Calculated properties

β-Si3N4(0001) with 6.0 OH and 6.0 NH per nm², pyridine adsorbed, 1.50 nm² cell by r2SCAN+rVV10 (remark: not checked against measurements; the slab has a lower form) -> molecular adsorption energy (negative if bound) -0.80 eV
amorphous indium gallium zinc oxide with an atomic ratio of In:Ga:Zn = 3:2:1, O atom (bonded to 2 In, 1 Ga and 1 Zn; 3.96 Å from the defect) at an O vacancy holding one H (charge +1; as H on metal; the missing O was bonded to 2 In and 1 Zn; nearest metals In at 1.9 Å, Zn at 2.3 Å, In at 2.6 Å, Ga at 2.9 Å and Ga at 3.3 Å) by r2SCAN (remark: not checked against measurements; a learned potential made the glass; includes a lasting rearrangement of the glass; without the cell's charged background, about 0.2 eV higher per unit of positive charge; with the core hole its sign may differ) -> initial-state O 1s binding-energy shift (relative to its element's mean in the defect-free film) 1.06 eV, initial-state O 1s binding-energy shift (relative to the same atom without the defect) 0.36 eV
amorphous In-Ga oxide (In:Ga = 3:1), O atom (bonded to 2 In and 1 Ga at 1.82 to 2.22 Å), defect-free, quenched sample 4 by r2SCAN (remark: such values missed their lab check; a learned potential made the glass) -> quadrupole coupling C_Q of ¹⁷O 3.72 MHz, field-gradient asymmetry η 0.56
amorphous In-Ga-Zn oxide (In:Ga:Zn = 5:1:6), In atom (bonded to 5 O at 2.05 to 2.28 Å), defect-free, quenched sample 3 by r2SCAN with semicore states (remark: such values missed their lab check, which had only other elements; a learned potential made the glass) -> quadrupole coupling C_Q of ¹¹⁵In 134 MHz
4H-SiC, boron substituting for carbon, on the 2a site with 4 Si neighbours at a mean 1.89 Å by HSE06 (remark: a charge may not be stable; not checked against measurements) -> emission width at 300 K (electron capture at charge 0) 0.46 eV
anatase TiO2, aluminum interstitial by HSE06 + a hydrogenic model with r2SCAN's band mass (remark: a lower state may be missing; the host's gap is unsure; this method missed its lab check) -> transition level above valence band (+3/+2) 3.64 eV, transition level below conduction band (+3/+2) 0.04 eV, transition level above valence band (+2/+1) 3.67 eV, transition level below conduction band (+2/+1) 0.02 eV, transition level above valence band (+1/0) 3.68 eV, transition level below conduction band (+1/0) 0.00 eV
Ir (space group Fm-3m, cubic), pair of substitutional titanium (replacing iridium) and interstitial nitrogen atoms, 108-site supercell by RPBE on rescaled r2SCAN geometries (remark: not checked against measurements) -> binding energy (of the most stable configuration found, positive if they attract) 0.317 eV
amorphous InGaZnO4 (cooled at 3 K/ps), O atom (bonded to 3 Ga at 1.86 to 2.05 Å), defect-free, quenched sample 5 by r2SCAN (remark: such values missed their lab check; a learned potential made the glass) -> quadrupole coupling C_Q of ¹⁷O 3.41 MHz, field-gradient asymmetry η 0.62
step in which adsorbed CH3CCCCH2 and adsorbed O react to give adsorbed CH3CCCCH and adsorbed OH on Mo(110) by optB88-vdW//rev-vdW-DF2 (remark: the same calculation in rev-vdW-DF2 missed its lab check) -> activation barrier from the separately adsorbed reactants 1.38 eV
a-In-Zn-O (cation ratio In:Zn = 5:1), In atom (bonded to 6 O; 3.21 Å from the defect) at interstitial H (charge -1; as H on metal; nearest metals In at 1.9 Å, In at 2.3 Å, Zn at 2.6 Å, Zn at 2.9 Å and In at 3.2 Å) by LAK on r2SCAN geometries (remark: such values missed their lab check, which had only other elements; a learned potential made the glass; usually not the lowest form at this charge) -> quadrupole coupling C_Q of ¹¹⁵In -297 MHz
Y–Ru pair (neutral atoms, isolated), lowest electronic state found, spin-unrestricted by scalar-relativistic ωB97M-V (remark: unlike r2SCAN's) -> net number of unpaired spins (0.4 Å apart) 3, net number of unpaired spins (0.45 Å apart) 1
Cr–Ni pair (neutral atoms, isolated), lowest electronic state found, relative to the separate atoms by scalar-relativistic PBE0 (remark: not checked against measurements) -> interaction energy (0.6 Å apart) 570.5 eV, interaction energy (0.7 Å apart) 312.3 eV, interaction energy (0.8 Å apart) 181.1 eV, interaction energy (0.9 Å apart) 108.0 eV, interaction energy (1 Å apart) 64.19 eV, interaction energy (1.1 Å apart) 38.21 eV
gas-phase dissociative ionization e⁻ + CoCl2(PMe3) → CoCl(PMe3)⁺ + Cl + 2 e⁻ by PBE0-D3(BJ)//ωB97X-D3(BJ) (remark: not checked against measurements) -> thermochemical threshold energy at 0 K 10.53 eV
SiGe (F-43m) at a substitutional P doping level of 2.2×10²⁰ cm⁻³ (Si-site dopant fraction x = 0.926%), ordered alloy, periodic array of neutral dopants, at the undoped r2SCAN lattice, no spin-orbit coupling by TASK on r2SCAN geometries (remark: not checked against measurements) -> Fermi level above the conduction band edge (undoped host with as many electrons in jellium) 0.103 eV
amorphous indium gallium zinc oxide with an atomic ratio of In:Ga:Zn = 1:2:1, O atom (bonded to 1 In and 3 Ga; 3.13 Å from the defect) at an O vacancy holding one H (charge -1; as H on metal; the missing O was bonded to 1 In and 2 Ga; nearest metals In at 1.6 Å, Ga at 1.7 Å, Ga at 2.0 Å, Zn at 3.4 Å and In at 3.8 Å) by LAK on r2SCAN geometries (remark: such values missed their lab check; a learned potential made the glass; metals trap two of the electrons, and in HSE06 such forms are almost never as stable as charge +1) -> quadrupole coupling C_Q of ¹⁷O -3.27 MHz
Cs–Bi pair (neutral atoms, isolated), lowest electronic state found, classical scattering by the repulsive part of the potential, by centre-of-mass energy by scalar-relativistic LDA (remark: not checked against measurements) -> momentum-transfer cross section (at 100 eV) 6.61 Å², momentum-transfer cross section (at 300 eV) 4.20 Å², momentum-transfer cross section (at 1000 eV) 2.40 Å², momentum-transfer cross section (at 3000 eV) 1.33 Å²
amorphous Al2O3 film surface with an areal OH density of 7.2/nm², MoO2Cl2 adsorbed on a full inhibitor layer of acetylacetone (enol) (bound by Hacac + OH* → C5H7O2* + H2O; 3.6 per nm²), 1.11 nm² cell by optB88-vdW//r2SCAN+rVV10 (remark: not checked against measurements; one patch of a glass that a learned potential made; the slab has a lower form) -> molecular adsorption energy (negative if bound) -0.53 eV
BeTa2 (space group I4/mcm, tetragonal), (001) top surface, current along [100], single crystal with fully diffuse surfaces by r2SCAN + a Boltzmann size-effect model (remark: not checked against measurements; its bulk resistivity comes from a calculation that missed its lab check) -> square-wire resistivity at 295 K (5 nm wide) 60.2 μΩ cm, square-wire resistivity at 295 K (10 nm wide) 47.7 μΩ cm, square-wire resistivity at 295 K (20 nm wide) 41.6 μΩ cm
SeO4²⁻ (aq), tetrahedral, singlet by B3LYP-D4/C-PCM with no outer waters -> bond length from Se to oxo 1.664 Å
Rh(C2H4)(CO)2/RhAl(110) with mixed Al/Rh termination by rev-vdW-DF2 -> net Bader charge on the adsorbate -0.96 e, work function change on adsorption (one adsorbate per 1.01 nm²) -0.06 eV, highest harmonic wavenumber of the adsorbate 3154 cm-1
SiGe (F-43m) at a substitutional Bi doping level of 3.7×10²⁰ cm⁻³ (Ge-site dopant fraction x = 1.56%), ordered alloy, periodic array of neutral dopants, at the undoped r2SCAN lattice, no spin-orbit coupling by TASK on r2SCAN geometries (remark: the same calculation in HSE06 missed its lab check; the mass is rough, as the band is strongly mixed) -> optical effective mass of the electrons 0.312 m_e, unscreened plasma energy 1.27 eV
a-SiOCN containing 11 at.% H (Si40O40N18C10H14 cell), one Cl2 molecule, at one cell's lowest site, centred 3.25 Å from the nearest atom of the undisturbed glass, closest contact Cl to H 2.90 Å by r2SCAN+rVV10 (remark: not checked against measurements; the glass is a bond-switching model; for the intact gas, which may also react with the glass) -> solution energy (from the free gas, negative if bound) -0.60 eV, zero-point correction to the solution energy 0.02 eV
the reaction Ru(PF3)* → Ru* + PF3* on Ru(0001) precovered with 5.9 P per nm², 1.02 nm² cell by RPBE//rev-vdW-DF2 (remark: this method puts whole depositions too far uphill; the surface itself rearranges; an adsorbed state may be short-lived) -> reaction energy (each species adsorbed separately) 0.75 eV
amorphous indium gallium zinc oxide with an atomic ratio of In:Ga:Zn = 1:4:1, metal with the most spin at an O vacancy (charge +1) by HSE06 on r2SCAN geometries (remark: not checked against measurements; a learned potential made the glass; this method's Ga and In couplings were 30 to 70% too small in two measured radicals; the isotropic part lacks core polarization; such forms are almost never the stable ones; some sites may ionize in a larger cell) -> isotropic ⁶⁹Ga hyperfine coupling (mean over 23 sites where that is Ga) 1884 MHz, isotropic ⁶⁹Ga hyperfine coupling (lowest of 23 sites where that is Ga) 923 MHz, isotropic ⁶⁹Ga hyperfine coupling (highest of 23 sites where that is Ga) 3447 MHz, scatter (1σ) of the isotropic ⁶⁹Ga hyperfine coupling (over 23 sites where that is Ga) 697 MHz, isotropic ⁶⁹Ga hyperfine coupling (mean over the 19 sites where it's bonded to 3 O) 1855 MHz, isotropic ⁶⁹Ga hyperfine coupling (mean over the 4 sites where it's bonded to 4 O) 2025 MHz